First-principles data

A surface Ru atom (bonded to 6 Al and 4 Ru, and to 2 C of the adsorbate; 0.2 Å above the adsorbate-free surface's top heavy atom) beside intact adsorbed C2H4 on clean RuAl(110) surface (coverage 1.00 per nm²) was studied in RPBE ΔSCF on r2SCAN+rVV10 geometries (remark: its lab check passed, but had no case like this), where its binding energy offset of the ruthenium 3d5/2 photoemission peak from the substrate's own peak equals 0.34 eV.